Simulation summary

We ran r2SCAN+rVV10 on a free-standing (100)-cut membrane of rutile-structured TiO2 (P42/mnm) comprising 10 cationic layers (without adsorbed species) (remark: not checked against measurements) and found that its surface stress along the cell's 2.95 Å edge (positive if tensile) is 1.65 N/m, its surface stress perpendicular to the cell's 2.95 Å edge (positive if tensile) is -1.52 N/m and its magnitude of the shear surface stress along the cell's 2.95 Å edge is 0.06 N/m.